Calculated properties

[DFT-r2SCAN] Ta-for-Si substitution at the CSL interface of tetragonal MoSi2(110) and TiN(111) (Ti-terminated), energetically preferred site, 0.71 nm² of interface per solute atom, 4:9 surface cells matched at 0.1°, mismatch strain of 0.9% and 0.6% taken up by TiN (remark: an idealized interface, with no sites tried inside the TiN): Voronoi volume of the Ta solute = 15.0 Å³